Simulation summary

trigonal HfZr2Si3C6 (P31m, #157); SCAN (remark: doubtful); conduction-band effective mass: 0.28 mₑ
orthorhombic VNCl (Cmmm, #65), at 6 GPa; HSEsol; largest local magnetic moment (spin contribution): 1.109 μ_B
AgInSe2 (P4/mmm), on the lattice of AgBiSe2; PBE; average nearest-neighbour interatomic distance: 2.880 Å; mean distance between the indium site and the 6 closest atoms: 2.941 Å
tetragonal Ge5SiN8 (I-4, #82), +2% biaxial (001) strain at constant perpendicular cell length; PBEsol; conduction-band effective mass: 0.23 mₑ